Computed values

CuAuInGaTe4(101) slab in I-4 / r²SCAN+rVV10 / surface energy σ: 0.42 J/m²
HfIr7N16 in P1, (010) surface / DFT-r2SCAN / surface energy σ: 1.44 J/m²
CoSn2(321) slab in I4/mcm / DFT-r2SCAN / surface energy σ: 0.81 J/m²
PuSb3 in C2/m, (310) surface / DFT-r2SCAN / surface energy σ: 0.42 J/m²